Computed values

[r²SCAN] Mo4 N3(121) in Imm2, orthorhombic: surface energy σ = 2.5 J m-2
[AMSET without the carriers' screening of phonons (r²SCAN's bands fitted to HSE06's, with spin-orbit coupling)] calcium polonide in Fm-3m, cubic: μ_h (AMSET, 600 K) = 27 cm²/Vs, maximum p-type power factor at 600 K from AMSET = 6.1 μW/(cm K²), thermoelectric power from AMSET for 10¹⁹ holes/cm³ at 600 K = 300 μV/K, figure of merit zT at 600 K and optimal hole doping, using an assumed value of κ_l = 0.28, second-best-axis μ_p at 600 K computed with AMSET = 27 cm²/Vs, hole POP scattering rate at 600 K (undoped crystal) = 166.2 per ps
[r²SCAN] F1 K2 S2 V1 in P-3m1, trigonal (remark: the magnetic order is undecided): magnetic moment per atom = 0.3 Bohr magnetons per atom
[r²SCAN+rVV10] LiNdTi2O6 in Pmc21: ρ_calc = 5.11 g/cm^3, energy relative to competing phases = 11 meV per atom